Simulation summary

compound & symmetry & method & lifetime of electrons at 2 eV by G0W0 [fs] & inelastic mean free path of electrons at 2 eV by G0W0 [nm] & inelastic mean free path of electrons at 5 eV by G0W0 [nm] & lifetime of holes at 2 eV by G0W0 [fs] & inelastic mean free path of holes at 2 eV by G0W0 [nm] \\
\hline
beta1-PdZn & - & G0W0 from r2SCAN & 11.5 & 16.5 & 3.6 & 21.8 & 7.5 \\
YB & No. 166 & G0W0 from r2SCAN & 2.98 & 1.7 & 0.7 & 3.0 & 1.2 \\
ordered Ba0.5Sr0.5Ga2 & No. 191 & G0W0 from r2SCAN & 3.8 & 2.4 & 1.11 & 1.9 & 1.1 \\
Y2Ir2In & Immm & G0W0 from r2SCAN & 5.2 & 2.0 & 0.5 & 5.8 & 1.5 \\